orthorhombic NiGa3 in Pnma by DFT (r2SCAN) → electrons per atom (filled shells, Ni 3d) 8.9, band centre from the Fermi level (filled shells, Ni 3d) -2.60 eV, electrons per atom (filled shells, Ga 4s) 1.1, band centre from the Fermi level (filled shells, Ga 4s) -6.67 eV, electrons per atom (filled shells, Ga 4p) 2.1, band centre from the Fermi level (filled shells, Ga 4p) -4.47 eV
pyrite-type osmium(IV) oxide by DFT (r2SCAN) → electrons per atom (filled shells, Os 5d) 5.8, band centre from the Fermi level (filled shells, Os 5d) -3.07 eV, electrons per atom (filled shells, O 2p) 4.8, band centre from the Fermi level (filled shells, O 2p) -5.83 eV
Bi2MoO6 in P42/mnm by DFT (r2SCAN) → electrons per atom (filled shells, O 2p) 4.9, band centre from the valence band top (filled shells, O 2p) -3.29 eV
tetragonal Sr4FeSnO8 in P4/mmm by r²SCAN+U → electrons per atom (filled shells, Fe 3d) 5.6, band centre from the Fermi level (filled shells, Fe 3d) -6.24 eV, electrons per atom (filled shells, Sn 5s) 0.6, band centre from the Fermi level (filled shells, Sn 5s) -7.52 eV, electrons per atom (filled shells, Sn 5p) 0.9, band centre from the Fermi level (filled shells, Sn 5p) -4.77 eV
orthorhombic Sr2In3Sn3 in Pmmm by DFT (r2SCAN) → electrons per atom (filled shells, Sn 5p) 2.8, band centre from the Fermi level (filled shells, Sn 5p) -2.21 eV
Y5Cu4In in P4/mmm by DFT (r2SCAN) → electrons per atom (filled shells, Y 4d) 2.2, band centre from the Fermi level (filled shells, Y 4d) -1.97 eV, electrons per atom (filled shells, Cu 3d) 9.7, band centre from the Fermi level (filled shells, Cu 3d) -3.15 eV, electrons per atom (filled shells, In 5s) 1.1, band centre from the Fermi level (filled shells, In 5s) -5.78 eV
orthorhombic TbNiGa2 in Cmcm by DFT (r2SCAN) → electrons per atom (filled shells, Ga 4p) 2.3, band centre from the Fermi level (filled shells, Ga 4p) -2.91 eV
RhPt2Ge4 in C2/m by DFT (r2SCAN) → electrons per atom (filled shells, Rh 4d) 8.4, band centre from the Fermi level (filled shells, Rh 4d) -2.98 eV, electrons per atom (filled shells, Pt 5d) 8.9, band centre from the Fermi level (filled shells, Pt 5d) -4.14 eV, electrons per atom (filled shells, Ge 4s) 1.5, band centre from the Fermi level (filled shells, Ge 4s) -8.83 eV
orthorhombic CrSn2Se4 in Pbam by DFT (r2SCAN) → electrons per atom (filled shells, Cr 3d) 4.7, band centre from the Fermi level (filled shells, Cr 3d) -2.23 eV, electrons per atom (filled shells, Sn 5s) 1.7, band centre from the Fermi level (filled shells, Sn 5s) -6.00 eV, electrons per atom (filled shells, Sn 5p) 1.8, electrons per atom (filled shells, Se 4p) 4.5
triclinic Pt2Ga13 in P-1 by DFT (r2SCAN) → electrons per atom (filled shells, Pt 5d) 8.9, band centre from the Fermi level (filled shells, Pt 5d) -4.43 eV, electrons per atom (filled shells, Ga 4s) 1.1, band centre from the Fermi level (filled shells, Ga 4s) -6.06 eV, electrons per atom (filled shells, Ga 4p) 1.9, band centre from the Fermi level (filled shells, Ga 4p) -4.07 eV
MnPd3Sn in C2/c by DFT (r2SCAN) → electrons per atom (filled shells, Mn 3d) 5.4, band centre from the Fermi level (filled shells, Mn 3d) -3.37 eV, electrons per atom (filled shells, Pd 4d) 9.4, band centre from the Fermi level (filled shells, Pd 4d) -3.13 eV, electrons per atom (filled shells, Sn 5s) 1.4, band centre from the Fermi level (filled shells, Sn 5s) -8.34 eV
tetragonal Cs2KTaTe4 in I-42m by r²SCAN+rVV10 → electrons per atom (filled shells, Cs 5p) 6.0, band centre from the valence band top (filled shells, Cs 5p) -8.26 eV, electrons per atom (filled shells, K 3p) 6.0, band centre from the valence band top (filled shells, K 3p) -13.72 eV, electrons per atom (filled shells, Ta 5d) 3.7, band centre from the valence band top (filled shells, Ta 5d) -1.73 eV
rhombohedral K4Y3US8 in R-3m by r²SCAN+rVV10 → electrons per atom (filled shells, S 3p) 4.9, band centre from the valence band top (filled shells, S 3p) -3.85 eV
monoclinic Ge2SiSe4 in P21/c by r²SCAN+rVV10 → electrons per atom (filled shells, Ge 4s) 1.9, band centre from the valence band top (filled shells, Ge 4s) -6.60 eV, electrons per atom (filled shells, Ge 4p) 1.9, electrons per atom (filled shells, Si 3p) 2.3, electrons per atom (filled shells, Se 4p) 4.4, band centre from the valence band top (filled shells, Se 4p) -2.83 eV
cubic ScHfIrPd in F-43m by DFT (r2SCAN) → electrons per atom (filled shells, Sc 3d) 1.8, band centre from the Fermi level (filled shells, Sc 3d) -2.98 eV, electrons per atom (filled shells, Hf 5d) 2.9, band centre from the Fermi level (filled shells, Hf 5d) -3.23 eV, electrons per atom (filled shells, Ir 5d) 8.0, band centre from the Fermi level (filled shells, Ir 5d) -3.39 eV
trigonal K3RhV2O8 in P-3m1 by DFT (r2SCAN) → electrons per atom (filled shells, K 3p) 6.0, band centre from the valence band top (filled shells, K 3p) -12.47 eV, electrons per atom (filled shells, Rh 4d) 7.1, band centre from the valence band top (filled shells, Rh 4d) -2.57 eV, electrons per atom (filled shells, V 3d) 3.0, band centre from the valence band top (filled shells, V 3d) -4.13 eV
rhombohedral InGa2NpI6 in R3 by r²SCAN+U → electrons per atom (filled shells, Np 6d) 1.8, electrons per atom (filled shells, Np 5f) 4.2, band centre from the valence band top (filled shells, Np 5f) -1.14 eV, electrons per atom (filled shells, I 5p) 5.2, band centre from the valence band top (filled shells, I 5p) -2.32 eV
Sc4C2F3 in P-3m1 by r²SCAN+rVV10 → electrons per atom (filled shells, Sc 3d) 1.6, band centre from the Fermi level (filled shells, Sc 3d) -3.76 eV, electrons per atom (filled shells, C 2p) 3.5, band centre from the Fermi level (filled shells, C 2p) -2.94 eV, electrons per atom (filled shells, F 2p) 5.6, band centre from the Fermi level (filled shells, F 2p) -8.23 eV
La4SiBi2 in I-42d by r²SCAN+rVV10 → electrons per atom (filled shells, La 5d) 2.1, band centre from the Fermi level (filled shells, La 5d) -1.97 eV, electrons per atom (filled shells, La 4f) 0.1, band centre from the Fermi level (filled shells, La 4f) -1.47 eV, electrons per atom (filled shells, Si 3p) 3.0, band centre from the Fermi level (filled shells, Si 3p) -1.60 eV
orthorhombic NiTiVS4 in Imma by DFT (r2SCAN) → electrons per atom (filled shells, Ni 3d) 8.7, band centre from the Fermi level (filled shells, Ni 3d) -2.06 eV, electrons per atom (filled shells, Ti 3d) 2.6, band centre from the Fermi level (filled shells, Ti 3d) -3.23 eV, electrons per atom (filled shells, V 3d) 3.7, band centre from the Fermi level (filled shells, V 3d) -2.23 eV
monoclinic CsAu(NH3) in C2/c by DFT (r2SCAN) → electrons per atom (filled shells, Cs 5p) 6.0, band centre from the valence band top (filled shells, Cs 5p) -9.38 eV, electrons per atom (filled shells, Au 5d) 9.9, band centre from the valence band top (filled shells, Au 5d) -2.95 eV, electrons per atom (filled shells, N 2p) 4.4, band centre from the valence band top (filled shells, N 2p) -6.94 eV
monoclinic chlorobenzoic acid in P21 by r²SCAN+rVV10 → electrons per atom (filled shells, Cl 3p) 5.1, band centre from the valence band top (filled shells, Cl 3p) -3.19 eV
orthorhombic Ta3Ir4Ga in Pmmm by DFT (r2SCAN) → electrons per atom (filled shells, Ta 5d) 3.9, band centre from the Fermi level (filled shells, Ta 5d) -3.24 eV, electrons per atom (filled shells, Ir 5d) 7.9, band centre from the Fermi level (filled shells, Ir 5d) -3.51 eV, electrons per atom (filled shells, Ga 4s) 1.1, band centre from the Fermi level (filled shells, Ga 4s) -7.91 eV
triclinic Li2Mn2OF6 in P-1 by r²SCAN+U → electrons per atom (filled shells, Mn 3d) 4.8, band centre from the valence band top (filled shells, Mn 3d) -3.43 eV, electrons per atom (filled shells, O 2p) 5.0, band centre from the valence band top (filled shells, O 2p) -3.18 eV, electrons per atom (filled shells, F 2p) 5.7, band centre from the valence band top (filled shells, F 2p) -3.70 eV